## Lu2Cu2MgS5 [Cmcm]
r2SCAN+rVV10 results
density: 6.17 g cm⁻³
cohesive energy per atom: 4.99 eV/atom

## DyVO4 (dysprosium orthovanadate) [Cmc21, #36]
DFT (r2SCAN) results
formation energy from the elements: -3.14 eV/atom

## RbInGeCl6 [P-1, #2]
the learned potential PET-MAD, at its own relaxed structure and not DFT's results
volume after relaxation with a machine learning potential: 32.23 Å^3/atom
E_f (MLIP energies, MLIP-relaxed geometries): -1.430 eV/atom
MLIP energy above competing phases (MLIP-relaxed structures): 33 meV atom⁻¹

## TiMoCo2Si2 [I-42d, #122]
r2SCAN+rVV10 results
bulk modulus: 208 GPa

## Si8C7ONH [P3m1, #156]
DFT (r2SCAN) results
volume: 10.4 Å^3/atom

## Y2Cr2C3 [C2/m, #12], double counting: fixed, bands: r2scan, kelvin: 600
r2SCAN+DMFT at 600 K with a fixed double counting, paramagnetic results
E_g (DMFT, paramagnetic): 0.0 eV
DMFT quasiparticle mass enhancement m*/m_b: 1.27
γ per formula unit (DMFT): 7.6 mJ/(mol K²)
maximum persistent local moment μ_loc (one Cartesian component, paramagnetic DMFT): 0.29 μ_B
largest DMFT instantaneous local moment m_inst along the spin quantisation axis: 1.91 μ_B

## Mn4O3(SO4) [P1, #1]
r2SCAN+U results
density: 3.15 g cm⁻³
energy above the convex hull of competing phases: 201 meV atom⁻¹

## SrInRuO5 [P212121, #19]
DFT (r2SCAN) results
calculated bandgap energy: 1.30 eV

## BiGeTe3 [P-31c, #163]
r2SCAN+rVV10 results
G: 14 GPa
E-modulus: 35 GPa

## HfZr3W2Re6 [P3m1, #156]
DFT (r2SCAN) results
G: 70 GPa
E-modulus: 192 GPa

## Al2VO5 [Cmcm, #63]
r2SCAN+U results
energy gain ΔE of the spin-spiral (SS) state vs. the lowest collinear state: 0.0 meV per magnetic atom
angle away from parallel or antiparallel alignment for the spiral's nearest rotating spins: 0.00 degrees
twist rate of the spin spiral: 0 ° per nm

## LiAl2H7(100) surface [C2/c, #15]
DFT (r2SCAN) results
remark: may be polar
specific surface energy: 1.76 J/m²